First-principles data

1. diamond cubic Si [Fd-3m], Au on Si's site next to Sb on Si's site, charge +1, spin 1/2, about Cs symmetry, nucleus: Si with 3 Si at 2.31 to 2.40 Å and 1 Au at 2.41 Å, 4.02 Å from the atom with the most spin, mean of 2 alike: r2SCAN on HSE06 geometries (remark: the ground state is unsure; the isotropic part lacks core polarization) Si-29 contact hyperfine constant -13.4 MHz, anisotropic ²⁹Si hyperfine constant b (A∥ = a + 2b) -6.37 MHz
2. tantalum hemicarbide (Ta2C) [P-3m1], interstitial chromium diffusion: PBEsol on r2SCAN geometries (remark: not checked against measurements) barrier to migration parallel to the (001) plane 2.97 eV, upper bound on the barrier to 3D long-range migration, Em 4.15 eV, solution energy at the highest saddle point, relative to bulk Cr 7.83 eV
3. an As vacancy with added N near the interface of Al2O3 on Ga-terminated GaAs(001), 1.7 Å into the GaAs from interface 1, the upper cation-terminated (001) face of GaAs against Al2O3: hybrid DFT (HSE06) (remark: one site in one model) total spin magnetization in charge state 0 0.00 μB, d(N–Ga), shortest bond of the N atom, q = 0 1.926 angstrom, IAO atomic charge of N for the defect in charge state 0 -0.86 e
4. wurtzite ZnO with 25% Na and 25% Al on the cation sublattice, stress-free, one quasi-random Zn24Na12Al12O48 cell: DFT (r2SCAN) (remark: not checked against measurements) basal-plane static dielectric constant at fixed strain 8.50, low-frequency dielectric constant for E ∥ c, clamped cell 8.72
5. GaAs (F-43m) at 6.25% Pb occupancy of the Ga site (1.4×10²¹ Pb atoms per cm³), periodic array of neutral dopants, at the undoped r2SCAN lattice, no spin-orbit coupling: TASK on r2SCAN geometries (remark: not checked against measurements; its carriers are neither clearly free nor bound) conduction valley offset ΔEL from the band edge (undoped host) 0.340 eV
6. (100) face of Si0.5Ge0.5 with a dimer reconstruction of 2×1 periodicity and one chemisorbed chlorine per dimer atom, one impact of a neutral 50 eV Ar atom, incident at 55° from the normal, on a line that passes 1.64 Å from Cl 2.0 Å above the top and 1.44 Å from Cl 1.9 Å above the top, slab at 0 K, at the moment of the greatest force on the projectile: r2SCAN molecular dynamics (remark: one trajectory, not a mean) force on the bombarding species 27.2 eV/Å, distance between the projectile and the nearest Cl atom 1.70 angstrom, vertical distance of the projectile below the host's top atom (negative above it) -2.76 angstrom, kinetic energy E_kin of the bombarding particle 31.45 eV
7. NH2NH adsorbed on Ru(10-15) precovered with 1.8 PhEt per nm², 1.69 nm² cell, PhEt: ethylbenzene: rev-vdW-DF2 (remark: this method missed its lab check on clean surfaces) energy of formation from NH3(g) and H2(g) 0.30 eV
8. unsupported (110) slab of rutile SnO2 (space group P42/mnm) containing 6 cation layers, 2×1 cell, bare, doped with 2 Al for Sn and 1 O vacancy per 43 Å² cell, dopants in the outermost cation layer: r2SCAN on r2SCAN+rVV10 geometries (remark: not checked against measurements) solution energy (taking up corundum and giving off rutile SnO2) 0.770 eV per Al, Δ(E_vac,near − E_vac,far) on doping (faces near to and far from the dopants) 0.05 eV